crystal, space group, functional, remark, energy of mixing from Co3Ni5 and Fe3Ni5 in the P2/m structure [meV/atom]
Fe2CoNi5, P2/m, mBEEF, doubtful: it includes the strain energy of another functional's geometry, -36.90
FeCo2Ni5, #10, mBEEF, doubtful: it includes the strain energy of another functional's geometry, -7.347